Computed values

Compound	Space group	Case	Method	Computed widest band gap in the vicinity of the Fermi level [eV]	Computed HOMO-LUMO energy gap ΔEHL [eV]
In2PSb	No. 6	Al at the In position (site 4 of 6), 1 in 12	PBE0	1.044	1.044